compound & symmetry & system & functional & result \\
\hline
CrIr₂Zn & P4/mmm & neutral H in an interstitial position (Hᵢ), 32 atoms per supercell & DFT (PBEsol) & density of states within about 0.4 eV of the Fermi level 0.688 states/eV per atom \\
C54 TiSi2 & Fddd & Sn substituting for Ti, 1 in 12 & DFT (PBEsol) & density of states within about 0.4 eV of the Fermi level 0.383 states/eV per atom \\
CuSnTi₂ & P4/mmm & - & DFT (r2SCAN) & density of states within about 0.4 eV of the Fermi level 0.949 states/eV per atom \\
Co₃La₂Ru & P6₃/mmc & - & AM05 & density of states within about 0.4 eV of the Fermi level 1.417 states/eV per atom \\
Ir8Pt & I4/mmm & neutral Ir vacancy (next to 11 Ir and 1 Pt), 27-atom cell & DFT (r2SCAN) & density of states within about 0.4 eV of the Fermi level 0.971 states/eV per atom \\
GeLa₂Pt₄Si₃ & P-4m2 & - & optB88-vdW & density of states within about 0.4 eV of the Fermi level 0.497 states/eV per atom \\
C₃Nb₂TaW₃ & P3m1 & neutral W monovacancy (V_W) (site 1 of 3), 36 atoms per supercell & HISS & density of states within about 0.4 eV of the Fermi level 0.285 states/eV per atom \\
Se₂TaTe₂W & P3m1 & - & rVV10 & density of states within about 0.4 eV of the Fermi level 0.445 states/eV per atom \\
Co₃Fe₁₃ & P4/mmm & neutral Co monovacancy (V_Co) (site 3 of 3), 32 atoms per supercell & r2SCAN+rVV10 & density of states within about 0.4 eV of the Fermi level 0.558 states/eV per atom; spin polarisation near the Fermi level -51.18 %; net spin moment of the cell 78.58 μB; largest spin moment on one atom 2.945 μB \\
Hf₃N₅TiZr & R3m & neutral N monovacancy (V_N) (site 2 of 5), 40 atoms per supercell & r2SCAN+SOC & density of states within about 0.4 eV of the Fermi level 0.336 states/eV per atom \\
ScFeC2 & P4/nmm & Ni substituting for Fe, 1 in 8 & GAM & density of states within about 0.4 eV of the Fermi level 0.444 states/eV per atom; spin polarisation near the Fermi level -49.49 %; net spin moment of the cell 6.409 μB; largest spin moment on one atom 1.710 μB \\
Co₂Rh₃Ru₃ & Pmm2 & - & BEEF-vdW & density of states within about 0.4 eV of the Fermi level 1.319 states/eV per atom; spin polarisation near the Fermi level 2.25 %; largest spin moment on one atom 1.470 μB \\
CGeSiSn & Pm & neutral C monovacancy (V_C) (next to 1 Si), 32 atoms per supercell & DFT (PBEsol) & density of states within about 0.4 eV of the Fermi level 0.207 states/eV per atom \\
SbSi₂Te₃Y₆ & P-1 & neutral Si monovacancy (V_Si), 36 atoms per supercell & DFT (r2SCAN) & density of states within about 0.4 eV of the Fermi level 0.314 states/eV per atom \\
IrRh3Cu3 & P63/m & neutral Ir vacancy, 28-atom cell & hybrid DFT (HSE06) & density of states within about 0.4 eV of the Fermi level 0.671 states/eV per atom \\
BFeIr & Fdd2 & neutral B monovacancy (V_B), 24 atoms per supercell & DFT (r2SCAN) & density of states within about 0.4 eV of the Fermi level 0.521 states/eV per atom; spin polarisation near the Fermi level -48.37 %; net spin moment of the cell 24.34 μB; largest spin moment on one atom 3.167 μB \\
Mo₁₀Ta₂TiW₃ & Pmmm & - & hybrid DFT (HSE06) & density of states within about 0.4 eV of the Fermi level 0.389 states/eV per atom \\
GaNi₂Y & P6₃/mmc & neutral C in an interstitial position (Cᵢ), 32 atoms per supercell & DFT (r2SCAN) & density of states within about 0.4 eV of the Fermi level 0.580 states/eV per atom \\
Al₃Cu₂ & P-3m1 & substitutional Pb on the Cu site (Pb_Cu), 1 of 12 replaced & DFT (r2SCAN) & density of states within about 0.4 eV of the Fermi level 0.265 states/eV per atom \\
Ag₂Cu₃In & P3m1 & substitutional Zn on the Ag site (Zn_Ag) (site 3 of 4), 1 of 16 replaced & DFT (PBEsol) & density of states within about 0.4 eV of the Fermi level 0.313 states/eV per atom \\
Mg₂MnS₈Sc₃ & R-3m & neutral Sc monovacancy (V_Sc), 28 atoms per supercell & DFT (PBEsol) & density of states within about 0.4 eV of the Fermi level 0.259 states/eV per atom; spin polarisation near the Fermi level 34.51 %; net spin moment of the cell 5.021 μB; largest spin moment on one atom 2.688 μB \\
C15 Pt₂Yb & - & substitutional Cu on the Pt site (Cu_Pt), 1 of 16 replaced & DFT (r2SCAN) & density of states within about 0.4 eV of the Fermi level 4.531 states/eV per atom \\
Cu3Au-type Ni₃Sn & - & substitutional Zr on the Sn site (Zr_Sn), 1 of 8 replaced & DFT (PBEsol) & density of states within about 0.4 eV of the Fermi level 0.787 states/eV per atom \\
Mg2LaPt & Cmcm & Li substituting for Mg, 1 in 12 & DFT (PBEsol) & density of states within about 0.4 eV of the Fermi level 0.579 states/eV per atom \\